Simulation summary

With HISS, we obtain for a Ge vacancy near the interface of pseudomorphic Si on Si0.75Ge0.25(001) (7.5 Å into Si0.75Ge0.25 from interface no. 1, site having 2 Ge and 2 Si atoms as bonding partners) (remark: one site in one model; includes a wider rearrangement of the stack; the same calculation in HSE06 missed its lab check) an effective correlation energy U_eff at charge state +1 of 0.33 eV and an effective correlation energy U_eff at charge state 0 of 0.30 eV.
Calculations on a single oxygen vacancy near the interface between (100)-oriented orthorhombic HfO2 and the amorphous SiO2 beneath it (0.4 Å into orthorhombic HfO2 from interface 2, site bonded to 2 Hf) with TASK (remark: one site in one model; the same calculation in HSE06 missed its lab check) yield an effective correlation energy U_eff at charge state +1 of -0.12 eV, an effective correlation energy U_eff at charge state 0 of 0.98 eV and an effective correlation energy U_eff at charge state -1 of -0.27 eV.
Calculations on a Si vacancy near the SiO2/Si0.75Ge0.25(110) interface (Si0.75Ge0.25 strained to Si) (6.7 Å into Si0.75Ge0.25 from interface no. 1, site having 2 Ge and 2 Si atoms as bonding partners) with TASK (remark: one site in one model; the same calculation in HSE06 missed its lab check) yield an effective correlation energy U_eff at charge state 0 of 0.90 eV, an effective correlation energy U_eff at charge state -1 of 0.37 eV and an effective correlation energy U_eff at charge state -2 of 0.47 eV.
Calculations on a Ga vacancy near the SiO2 interface on both polar faces of GaN (0.6 Å inside GaN from its Ga-polar (0001) interface with SiO2 (interface 1), bonded to 3 N and 1 O) with HSE06 (remark: one site in one model; a nearby site is lower; a lower state of another sort isn't counted; includes a wider rearrangement of the stack; this method missed its lab check) yield an effective correlation energy U_eff at charge state -2 of 0.88 eV.
Calculations on interstitial-type O defect near the boundary of non-crystalline ZrO2 on non-crystalline Al2O3 (host a-ZrO2, depth from interface 1: 5.3 Å, bonded neighbors: 3 Zr at q = +2, 3 Zr at q = -2) with TASK (remark: one site in one model; its depth differs with its charge; the same calculation in HSE06 missed its lab check) yield an effective correlation energy U_eff at charge state 0 of 1.09 eV.
With HSE06, we obtain for interstitial oxygen near the interfaces of a HfO2/SiO2 bilayer dielectric on Si(001) (0.9 Å into the amorphous HfO2 from interface 2, the first interface of SiO2 with HfO2, bonded to 1 Hf + 1 O + 1 Si at charge 0, bonded to 1 Hf + 2 Si at charge -2) (remark: one site in one model; includes a wider rearrangement of the stack; the defect moves or rebonds away from this site; not converged with the cell's size; its depth differs with its charge; this method missed its lab check) an effective correlation energy U_eff at charge state -1 of -1.29 eV.
Calculations on Hf on Si's site near the interface of HfO2 on Si(001) (2.7 Å into the Si from interface 2, the lower (001) face of Si against HfO2, at a site bonded to 4 Si) with TASK (remark: one site in one model; not converged with the cell's size) yield an effective correlation energy U_eff at charge state 0 of 1.49 eV.
Calculations on V_As near the HfO2/GaAs(110) interface (0.9 Å from interface 1 toward the GaAs bulk, top (110) GaAs/HfO2 boundary, bonds to 3 Ga + 1 Hf) with HISS (remark: one site in one model; includes a wider rearrangement of the stack; not converged with the cell's size; the same calculation in HSE06 missed its lab check) yield an effective correlation energy U_eff at charge state +2 of -1.28 eV, an effective correlation energy U_eff at charge state +1 of 1.80 eV and an effective correlation energy U_eff at charge state 0 of -0.22 eV.
With HISS, we obtain for a Si vacancy near the interface of Al2O3 on 4H-SiC(0001) (0.8 Å into the 4H-SiC from interface 1, the Si face, (0001), of 4H-SiC against Al2O3, at a site bonded to 3 C + 1 O) (remark: one site in one model; the defect moves or rebonds away from this site; includes a wider rearrangement of the stack; not converged with the cell's size; a broken-symmetry spin state; the same calculation in HSE06 missed its lab check) an effective correlation energy U_eff at charge state -2 of -1.00 eV.
With TASK, we obtain for interstitial H near the interface of GeO2 on Ge(001) (5.0 Å into the amorphous GeO2 from interface 1, bonded to 1 O at charge +1, bonded to 1 O at charge -1) (remark: one site in one model; includes a wider rearrangement of the stack; the H stays a proton, with its electrons on the stack's own atoms; not converged with the cell's size; its depth differs with its charge; the same calculation in HSE06 missed its lab check) an effective correlation energy U_eff at charge state 0 of 0.09 eV.
Calculations on Ga on As's site near the interface of Al2O3 on cation-terminated In0.5Ga0.5As(001) (0.7 Å into the In0.5Ga0.5As from interface 2, the lower cation-terminated (001) face of In0.5Ga0.5As against Al2O3, at a site bonded to 2 Ga + 2 In) with HISS (remark: one site in one model; includes a wider rearrangement of the stack; the defect moves or rebonds away from this site; not converged with the cell's size; the same calculation in HSE06 missed its lab check) yield an effective correlation energy U_eff at charge state +1 of -0.28 eV.
With r2SCAN, we obtain for substitutional zinc (Zn_Hf) near the interface in an amorphous HfO2-on-InGaZn4O7 stack, both layers amorphous (site in the amorphous HfO2 film, 1.0 Å off interface 2, CN = 7 (O)) (remark: one site in one model; involves a charge at which the stack's own anions bond to each other; not converged with the cell's size; the same calculation in HSE06 missed its lab check) an effective correlation energy U_eff at charge state -1 of -0.41 eV.
With HISS, we obtain for V_N near the Al2O3/Al0.25Ga0.75N(0001) interface (6.1 Å inside Al0.25Ga0.75N from its N-polar (000-1) interface with Al2O3 (interface 2), bonded to 1 Al and 3 Ga) (remark: one site in one model; the same calculation in HSE06 missed its lab check) an effective correlation energy U_eff at charge state +2 of -0.18 eV, an effective correlation energy U_eff at charge state +1 of 2.76 eV and an effective correlation energy U_eff at charge state 0 of 0.20 eV.
Calculations on interstitial oxygen near the interface between amorphous HfO2 and monolayer MoS2 (0.1 Å into the monolayer MoS2 from interface 1, bonded to 1 S at charge 0, bonded to 1 H + 1 Hf at charge -2) with TASK (remark: one site in one model; the defect moves or rebonds away from this site; the same calculation in HSE06 missed its lab check) yield an effective correlation energy U_eff at charge state -1 of -0.99 eV.
With HISS, we obtain for interstitial Ga near the interface of amorphous Al2O3 on amorphous InGa3Zn2O8 (5.2 Å into the amorphous Al2O3 from interface 2, bonded to 4 O at charge +3, bonded to 1 O at charge +1) (remark: one site in one model; the same calculation in HSE06 missed its lab check) an effective correlation energy U_eff at charge state +2 of -0.42 eV.
Calculations on B interstitial near the SiO2/Si3N4 interface (1.1 Å into the amorphous Si3N4 from interface 2, bonded to 1 N + 2 O at charge +3, bonded to 1 N + 1 O + 1 Si at charge -1) with HSE06 (remark: one site in one model; includes a wider rearrangement of the stack; not converged with the cell's size; this method missed its lab check) yield an effective correlation energy U_eff at charge state 0 of -1.82 eV.
Calculations on interstitial-type O defect near the boundary of non-crystalline Al2O3 on non-crystalline InGaZnO4 (position 6.0 Å into a-InGaZnO4 from interface 2, 2 O nearest neighbours at charge +2, 1 Ga + 3 In + 1 Zn nearest neighbours at charge -2) with HISS (remark: one site in one model; includes a wider rearrangement of the stack; the defect moves or rebonds away from this site; not converged with the cell's size; the same calculation in HSE06 missed its lab check) yield an effective correlation energy U_eff at charge state +1 of -0.46 eV and an effective correlation energy U_eff at charge state -1 of -1.25 eV.
With TASK, we obtain for the Si vacancy near the interface of a SiO2 layer on 4H-SiC(11-20) (3-C, 1-O bonded site in 4H-SiC, 0.7 Å from interface 1) (remark: one site in one model; not converged with the cell's size; the same calculation in HSE06 missed its lab check) an effective correlation energy U_eff at charge state -3 of 0.87 eV.
With TASK, we obtain for interstitial-type O defect near the boundary of non-crystalline HfO2 on non-crystalline InGaZnO4 (1.1 Å into amorphous InGaZnO4 from interface 1, bonded to 1 Hf + 1 O + 1 Zn at charge +2 and to 2 In + 1 Zn at charge -2) (remark: one site in one model; includes a wider rearrangement of the stack; the defect moves or rebonds away from this site; not converged with the cell's size; the same calculation in HSE06 missed its lab check) an effective correlation energy U_eff at charge state +1 of -0.17 eV, an effective correlation energy U_eff at charge state 0 of 0.53 eV and an effective correlation energy U_eff at charge state -1 of 0.15 eV.
Calculations on an Al vacancy near the interface of a SiO2 layer on the polar faces of Al0.25Ga0.75N (IF 1, metal-face (0001) Al0.25Ga0.75N against SiO2, depth 5.8 Å in Al0.25Ga0.75N, NN: 4 N) with r2SCAN (remark: one site in one model; a broken-symmetry spin state; the same calculation in HSE06 missed its lab check) yield an effective correlation energy U_eff at charge state 0 of 0.83 eV.
Calculations on a vacant Si site near the boundary between Si3N4 and a Si(111) substrate (d = 0.7 Å into Si from interface 1, site coordinated by 1 N and 3 Si atoms) with HSE06 (remark: one site in one model; a nearby site is lower; a lower state of another sort isn't counted; the defect moves or rebonds away from this site; includes a wider rearrangement of the stack; this method missed its lab check) yield an effective correlation energy U_eff at charge state +1 of 0.05 eV and an effective correlation energy U_eff at charge state 0 of 0.29 eV.
With HISS, we obtain for N_O near the Al2O3/GaN(0001) interface (z = 1.1 Å into the a-Al2O3 from interface 1, GaN Ga face (0001) against amorphous Al2O3, coordinated by 2 Al and 1 Ga) (remark: one site in one model; includes a wider rearrangement of the stack; its depth differs with its charge; the same calculation in HSE06 missed its lab check) an effective correlation energy U_eff at charge state +1 of -1.62 eV and an effective correlation energy U_eff at charge state 0 of 2.35 eV.
Calculations on interstitial hydrogen near the SiO2-on-Si0.5Ge0.5(001) interface, Si0.5Ge0.5 strained to Si (1.1 Å deep in the amorphous SiO2 measured from interface #2, number of bonds: 1 to O for charge +1 e, 1 to Si for charge -1 e) with HSE06 (remark: one site in one model; its rebonding leaves an atom further out short of a bond; this method missed its lab check) yield an effective correlation energy U_eff at charge state 0 of 0.10 eV.
Calculations on an H interstitial near the interface of pseudomorphic In0.5Ga0.5As with InP(001) (in InP, 7.0 Å from interface 1, +1 charge state attached to 1 P, -1 charge state attached to 1 In) with TASK (remark: one site in one model; its depth differs with its charge; the same calculation in HSE06 missed its lab check) yield an effective correlation energy U_eff at charge state 0 of -0.73 eV.
With r2SCAN, we obtain for an N vacancy near the interface of a Si3N4 layer on the polar faces of GaN (a-Si3N4/GaN(000-1) N-face, interface 2, 2.2 Å into the a-Si3N4, site bonded to 3 Si) (remark: one site in one model; its rebonding leaves an atom further out short of a bond; not converged with the cell's size; the same calculation in HSE06 missed its lab check) an effective correlation energy U_eff at charge state +1 of 2.13 eV.
Calculations on interstitial O near the interface of amorphous SiO2 on monolayer MoS2 (7.8 Å into the amorphous SiO2 from interface 2, bonded to 1 O + 1 Si at charge 0, bonded to 2 Si at charge -2) with TASK (remark: one site in one model; the same calculation in HSE06 missed its lab check) yield an effective correlation energy U_eff at charge state -1 of -0.86 eV.
Calculations on an interfacial O vacancy in the SiO2/Si(001) model 3 (site in the amorphous SiO2 film, 0.4 Å off interface 1, CN = 2 (Si)) with HSE06 (remark: one site in one model; this method missed its lab check) yield an effective correlation energy U_eff at charge state +1 of -2.82 eV.
With r2SCAN, we obtain for self-trapped holes (a peroxide at charge +2) in amorphous In-Zn oxide (In:Zn = 5:1) (residing within a few Å of oxygen at the upper edge of the valence band, initially 2.16, 2.16, 2.25 and 2.49 Å from its bonded indium atoms) (remark: a learned potential made the glass; not checked against measurements, and a related check on crystals missed; a single hole may be bound too weakly; one site in one model; the holes would rather be in the valence band) an effective electron–electron correlation energy U of -0.13 eV.
With r2SCAN, we obtain for substitutional In on the As site near the In-terminated InAs(001) surface covered with HfO2 (1.1 Å into the InAs from interface 2, the lower cation-terminated (001) face of InAs against HfO2, at a site bonded to 4 In) (remark: one site in one model; includes a wider rearrangement of the stack; not converged with the cell's size; its depth differs with its charge; the same calculation in HSE06 missed its lab check) an effective correlation energy U_eff at charge state +2 of 0.76 eV and an effective correlation energy U_eff at charge state +1 of -0.53 eV.
Calculations on an O vacancy near the interface between amorphous Al2O3 and monolayer WSe2, Al2O3 on top (site in the amorphous Al2O3 film, 4.9 Å off interface 2, CN = 3 (Al)) with TASK (remark: one site in one model; not converged with the cell's size; a lower structure may be missing; the same calculation in HSE06 missed its lab check) yield an effective correlation energy U_eff at charge state +1 of -0.90 eV.
With HSE06, we obtain for substitutional tungsten (W_Ga) near the interface in an amorphous HfO2-on-InGa3Zn2O8 stack, both layers amorphous (site in the amorphous InGa3Zn2O8 film, 0.9 Å off interface 2, CN = 4 (O)) (remark: one site in one model; a charge may be bound only by the small cell) an effective correlation energy U_eff at charge state 0 of 0.93 eV.
Calculations on a near-interface Si vacancy in a pseudomorphic Si0.5Ge0.5/Si(001) heterostructure (7.5 Å into the Si from interface 1, at a site bonded to 4 Si) with HSE06 (remark: one site in one model; this method missed its lab check) yield an effective correlation energy U_eff at charge state +1 of 0.05 eV, an effective correlation energy U_eff at charge state 0 of 0.59 eV and an effective correlation energy U_eff at charge state -1 of 0.13 eV.